Calculated properties

MgO (100)/Cu3NbSe4 (100) by r2SCAN+rVV10 -> closest atomic contact across the interface 1.91 Å
CoSi2 (110)/GaP (110) by r2SCAN+rVV10 -> closest atomic contact across the interface 2.27 Å, interface dipole Δ 0.28 eV